rhombohedral ordered AlAs0.5Sb0.5 [R3m, rhombohedral], -2% biaxial strain in the (11-20) plane
functional: CHGNet 0.3.0 (machine-learned potential)
strain energy: 2.869 meV per atom
⟨σ_∥⟩ (tension positive): -0.902 GPa